- GaSc4C2As (No. 187): r2SCAN V/N 16.8 A^3/atom
- ZnPtTi (No. 189): r2SCAN V/N 15.0 A^3/atom